Compound & Symmetry & System & Method & Ballistic conductance per area (across the (001) plane) [×10¹⁵ S/m²] & Ballistic conductance per area (across the (110) plane) [×10¹⁵ S/m²] & Ballistic conductance per area (across the (111) plane) [×10¹⁵ S/m²] \\
\hline
L12 ScPt3 & Pm-3m & r2SCAN structure & LAK & 0.720 & 0.728 & 0.761 \\